With PBE0, we obtain for a H_O center in MnO2 (manganese dioxide) [P42nm] (1-in-24 replacement) a calculated widest gap near the Fermi level of 1.976 eV, a calculated gap between filled and empty levels of 1.976 eV, a net spin moment of the cell of 1 μB and a largest spin moment on one atom of 3.104 μB. Experiment gives undoped MnO2 (β, P42/mnm) a band gap of 0.26 eV.